Computed values

gaseous Te(OMe), name: methoxotellurium
functional: binary-encounter-Bethe (BEB) theory on G0W0 levels//ωB97X-D3(BJ)
remark: not checked against measurements
total electron-impact ionization cross section at 70 eV: 10.2 Å²
total electron-impact ionization cross section at 100 eV: 9.65 Å²
total electron-impact ionization cross section at 200 eV: 7.43 Å²
total electron-impact ionization cross section at 500 eV: 4.27 Å²
total electron-impact ionization cross section at 1000 eV: 2.57 Å²

the reaction HCOOH* → HCOO* + H* on Ru(0001) precovered with 2.0 CH2CHCHCH2 per nm², 1.02 nm² cell
functional: r2SCAN+rVV10//rev-vdW-DF2
remark: not checked against measurements
reaction energy (each species adsorbed separately): -1.17 eV

reaction SiH3CH3* → SiH2CH3* + H* on Si-terminated tetragonal MoSi2(112) precovered with 3.6 (Cp) per nm², surface cell area 1.65 nm²
functional: optB88-vdW//rev-vdW-DF2
remark: the same calculation in rev-vdW-DF2 missed its lab check on clean surfaces' barriers; the layer rearranges into a higher form than its reference, and a lower one may exist; the search may have missed a lower arrangement of the layer; the clean surface's cell may differ in width; it binds differently on the clean surface
energy of the transition state less that on the clean surface, both relative to the gas: 0.67 eV

Si₂H₆ on fluorinated rutile TiO₂(110) (5.2 terminal F and 5.2 bridging F per nm²), intact molecule, surface coverage 0.87 nm^-2
functional: r2SCAN+rVV10
remark: not checked against measurements; depends on the slab's thickness; the surface is metastable, as it has a lower form; at best metastable, as a reacted form is lower in r2SCAN+rVV10
adsorption energy (negative if bound): -0.28 eV

β-Si₃N₄(0001) surface with 6.0 NH₂ groups and 6.0 NH groups per nm², etch step (*N)2(*NH)SiBr + HF(g) → (*N)2SiBrF···*NH2 (HF adding across the Si-N back bond (to *NH)), 1.50 nm² surface cell
functional: RPBE//r2SCAN+rVV10
remark: r2SCAN+rVV10 missed its lab check on barriers; a higher saddle may lie on the way
activation barrier (from the adsorbed state): 1.84 eV

alpha-Al₂O₃ [R-3c, rhombohedral], Cl dopant on an O site complexed with a Zr dopant on an Al site, charge +1, spin 1/2, about C1 symmetry, nucleus: O with 3 Al at 1.83 to 1.95 Å and 1 Zr at 2.09 Å, 2.09 Å from the atom with the most spin
functional: HSE06
isotropic ¹⁷O hyperfine coupling a: -4.84 MHz
axial ¹⁷O hyperfine coupling b (A∥ = a + 2b): -5.65 MHz
quadrupole coupling eQVzz/h of ¹⁷O: -2.58 MHz
field-gradient asymmetry η: 0.66
net spin on the atom (in its Voronoi cell): 0.059 electrons
net s spin on the atom (in its PAW sphere): 0.001 electrons

Ga-Zn-O in the amorphous phase (Ga:Zn at. ratio 5:1), O atom (bonded to 3 Ga; 3.77 Å from the defect) at interstitial H (charge -1; as a hydroxyl; nearest metals Ga at 2.5 Å, Ga at 2.8 Å, Ga at 2.8 Å, Ga at 2.8 Å and Zn at 3.2 Å)
functional: r²SCAN
remark: not checked against measurements; a learned potential made the glass; metals trap two of the electrons; without the cell's charged background, about 0.2 eV higher per unit of positive charge; with the core hole its sign may differ
initial-state O 1s binding-energy shift (relative to its element's mean in the defect-free film): 0.49 eV
initial-state O 1s binding-energy shift (relative to the same atom without the defect): -0.04 eV

F out-diffusion at the Ni/Si-terminated NiSi(111) surface, b < a < c setting, least strongly bound F of an adlayer of 10.4 nm⁻² (8/cell), others kept on the surface, most stable subsurface site (≤ 2.15 Å deep) → most stable surface site
functional: RPBE + harmonic transition-state theory on rescaled rev-vdW-DF2 geometries and vibrations
remark: not checked against measurements; metastable, as a structure with another adatom moved lies lower; the saddle leads to a state with another adatom moved
log10 of the rate constant in s⁻¹ (200 °C): 11.2
log10 of the rate constant in s⁻¹ (300 °C): 11.5
log10 of the rate constant in s⁻¹ (400 °C): 11.7